DFT results

| compound | space group | method | result |
|---|---|---|---|
| ZnMgS2 | R3m, no. 160 | r2SCAN shifted to the HSE06 gap | n(0) 2.12; optical permittivity ε_opt 4.50; real part of the complex refractive index at 589 nm 2.20; Δn (long-wavelength limit) 0.014; birefringence Δn at 589 nm 0.019; νd 21 |
| AgK5O2Te | P4/mmm, no. 123 | r2SCAN+rVV10 shifted to the HSE06 gap | n(0) 1.81; optical permittivity ε_opt 3.27; real part of the complex refractive index at 589 nm 1.89; Δn (long-wavelength limit) 0.097; birefringence Δn at 589 nm 0.125; νd 13 |
| Ti2Mn2BaO7 | Imm2, no. 44 | r2SCAN+U shifted to the HSE06 gap | n(0) 2.06; optical permittivity ε_opt 4.24; real part of the complex refractive index at 589 nm 2.13; Δn (long-wavelength limit) 0.054; birefringence Δn at 589 nm 0.068; νd 21 |
| LiRb2AsS4 | Fddd, no. 70 | r2SCAN+rVV10 shifted to the HSE06 gap | n(0) 1.95; optical permittivity ε_opt 3.80; real part of the complex refractive index at 589 nm 2.01; Δn (long-wavelength limit) 0.026; birefringence Δn at 589 nm 0.029; νd 19 |
| H3SI | R3m, no. 160 | r2SCAN shifted to the HSE06 gap with spin–orbit coupling | n(0) 2.09; optical permittivity ε_opt 4.36; real part of the complex refractive index at 589 nm 2.18; Δn (long-wavelength limit) 0.236; birefringence Δn at 589 nm 0.276; νd 17 |
| RuBaTeO6 | P312, no. 149 | r2SCAN shifted to the HSE06 gap | n(0) 2.07; optical permittivity ε_opt 4.30; real part of the complex refractive index at 589 nm 2.51; Δn (long-wavelength limit) 0.237; birefringence Δn at 589 nm 0.790; lowest photon energy with direct absorption coefficient α_dir ≥ 1 μm⁻¹ 2.18 eV |
| Cs2Ca(SeO3)2 | R-3m | r2SCAN shifted to the HSE06 gap | n(0) 1.75; optical permittivity ε_opt 3.06; real part of the complex refractive index at 589 nm 1.78; Δn (long-wavelength limit) 0.115; birefringence Δn at 589 nm 0.124; νd 43 |
| Fe2MgCl8 | C2/m, no. 12 | r2SCAN+U+rVV10 shifted to the HSE06 gap | n(0) 1.83; optical permittivity ε_opt 3.34; real part of the complex refractive index at 589 nm 1.90; Δn (long-wavelength limit) 0.135; birefringence Δn at 589 nm 0.179; νd 13 |